At the r2SCAN meta-GGA level, a Zn atom (bonded to 4 O; 2.37 Å from the defect) at interstitial H (charge -1; as H on metal; nearest metals Zn at 1.7 Å, Zn at 2.0 Å, Zn at 2.4 Å, Zn at 2.5 Å and Zn at 2.9 Å) in amorphous Ga-Zn-O with Ga:Zn = 1:5 (remark: such values missed their lab check; a learned potential made the glass; usually not the lowest form at this charge; the sign means little, as η is near 1) shows a ⁶⁷Zn quadrupolar coupling constant C_Q of 22.6 MHz and an electric field gradient asymmetry parameter of 0.97. At the r2SCAN meta-GGA level, a Zn atom (neighbours O at 1.91, 2.00 and 2.12 Å; H at 1.58 Å; nearest metal Zn at 2.92 Å; 1.58 Å from the defect) at an O vacancy with one H 2.2 Å away (charge -1; as H on metal; the missing O was bonded to 1 Ga and 3 Zn; the metals nearest to the vacant site are Zn at 1.5 Å, Zn at 1.9 Å, Zn at 2.1 Å, Ga at 2.3 Å and Ga at 3.4 Å) in amorphous Ga-Zn-O with Ga:Zn = 1:1 (remark: such values missed their lab check; a learned potential made the glass; the structure isn't a minimum in HSE06; metals trap two of the electrons) shows a ⁶⁷Zn quadrupolar coupling constant C_Q of 27.2 MHz and an electric field gradient asymmetry parameter of 0.76.